HSE06 on r²SCAN geometries gives a Zn atom (bonded to 5 O; 3.85 Å from the defect) at interstitial H (charge +1; as a hydroxyl; nearest metals Ga at 2.5 Å, Zn at 2.5 Å, Zn at 2.6 Å, Zn at 2.7 Å and In at 2.8 Å) in amorphous multicomponent oxide with In, Ga and Zn cations in a mole ratio of 1:1:4 (remark: such values missed their lab check; a learned potential made the glass) a C_Q (e²qQ/h) of ⁶⁷Zn of 29.8 MHz.
HSE06 on r²SCAN geometries predicts that a Zn atom (bonded to 4 O; 2.70 Å from the defect) at interstitial H (charge -1; as a hydroxyl; nearest metals In at 2.5 Å, In at 2.7 Å, Zn at 2.7 Å, In at 2.7 Å and In at 2.9 Å) in low-density non-crystalline InGaZnO₄ (mass density 5.53 g/cm³) (remark: such values missed their lab check; a learned potential made the glass; metals trap two of the electrons, and in HSE06 such forms are almost never as stable as charge +1; includes a lasting rearrangement of the glass) has a C_Q (e²qQ/h) of ⁶⁷Zn of 22.9 MHz.
DFT-r2SCAN predicts that a Zn atom (bonded to 4 O; 3.86 Å from the defect) at interstitial H (charge -1; as a hydroxyl; nearest metals In at 2.3 Å, Zn at 2.4 Å, Zn at 2.6 Å, In at 2.7 Å and Zn at 2.7 Å) in amorphous In-Zn-O with In:Zn = 1:3 (remark: such values missed their lab check; a learned potential made the glass; it may ionize in a larger cell; metals trap two of the electrons, and in HSE06 such forms are almost never as stable as charge +1) has a C_Q (e²qQ/h) of ⁶⁷Zn of 10.7 MHz and a ηQ of 0.58.
DFT-r2SCAN gives a Zn atom (bonded to 4 O; 3.44 Å from the defect) at an O vacancy (charge +2; the missing O was bonded to 2 In and 1 Ga; nearest metals In at 2.3 Å, In at 2.4 Å, Ga at 2.6 Å, Zn at 3.4 Å and Ga at 3.5 Å) in amorphous In-Ga-Zn oxide (In:Ga:Zn = 3:1:2) (remark: such values missed their lab check; a learned potential made the glass) a C_Q (e²qQ/h) of ⁶⁷Zn of 23.6 MHz and a ηQ of 0.55.
DFT-r2SCAN predicts that a Zn atom (neighbours O at 1.89, 1.93, 2.05 and 2.19 Å; nearest metal In at 3.12 Å; 2.07 Å from the defect) at an O vacancy (charge +2; the missing O was bonded to 2 In, 1 Ga and 1 Zn; nearest metals Zn at 2.1 Å, In at 2.4 Å, Ga at 2.5 Å, In at 2.7 Å and Zn at 3.3 Å) in amorphous multicomponent oxide with In, Ga and Zn cations in a mole ratio of 3:1:1 (remark: such values missed their lab check; a learned potential made the glass; includes a lasting rearrangement of the glass; the sign means little, as η is near 1) has a C_Q (e²qQ/h) of ⁶⁷Zn of 40.6 MHz and a ηQ of 0.86.
DFT-r2SCAN predicts that a Zn atom (neighbours O at 1.89, 1.95, 1.95 and 2.11 Å; nearest metal Zn at 2.81 Å; 2.24 Å from the defect) at an O vacancy (charge +2; the missing O was bonded to 1 Ga and 3 Zn; nearest metals Ga at 2.1 Å, Zn at 2.2 Å, Zn at 2.2 Å, Zn at 2.2 Å and Ga at 3.0 Å) in amorphous Ga-Zn-O with Ga:Zn = 1:1 (remark: such values missed their lab check; a learned potential made the glass; includes a lasting rearrangement of the glass) has a C_Q (e²qQ/h) of ⁶⁷Zn of 28.3 MHz and a ηQ of 0.45.
HSE06 on r²SCAN geometries gives a Zn atom (bonded to 5 O at 2.03 to 2.13 Å) in amorphous In-Ga-Zn oxide (In:Ga:Zn = 4:2:3) (defect-free, quenched sample 2) (remark: such values missed their lab check; a learned potential made the glass) a C_Q (e²qQ/h) of ⁶⁷Zn of 6.2 MHz.
DFT-r2SCAN predicts that a Zn atom (with a share of the trapped electrons; neighbours O at 2.03, 2.03 and 2.05 Å; nearest metal Zn at 2.49 Å; 2.82 Å from the defect) at an O vacancy holding one H (charge -1; as H on metal; the missing O was bonded to 1 In and 2 Zn; nearest metals Zn at 1.8 Å, In at 2.1 Å, Zn at 2.8 Å, Zn at 2.8 Å and Zn at 3.0 Å) in amorphous In-Ga-Zn oxide (In:Ga:Zn = 1:3:6) (remark: such values missed their lab check; a learned potential made the glass; it may ionize in a larger cell; metals trap two of the electrons, and in HSE06 such forms are almost never as stable as charge +1; the sign means little, as η is near 1) has a C_Q (e²qQ/h) of ⁶⁷Zn of -11.2 MHz and a ηQ of 0.91.
HSE06 on r²SCAN geometries predicts that a Zn atom (bonded to 4 O; 2.89 Å from the defect) at an O vacancy (charge 0; the missing O was bonded to 2 In and 2 Zn; nearest metals Zn at 1.7 Å, In at 1.8 Å, In at 2.1 Å, Zn at 2.9 Å and Zn at 3.5 Å) in amorphous In-Zn oxide (In:Zn = 1:2) (remark: such values missed their lab check; a learned potential made the glass; it may ionize in a larger cell) has a C_Q (e²qQ/h) of ⁶⁷Zn of -29.7 MHz.
LAK on r²SCAN geometries predicts that a Zn atom (bonded to 4 O; 3.67 Å from the defect) at interstitial H (charge +1; as a hydroxyl; nearest metals Zn at 2.5 Å, Zn at 2.5 Å, Zn at 2.5 Å, Zn at 2.9 Å and Ga at 2.9 Å) in amorphous Ga-Zn-O with Ga:Zn = 1:2 (remark: such values missed their lab check; a learned potential made the glass) has a C_Q (e²qQ/h) of ⁶⁷Zn of -23.8 MHz.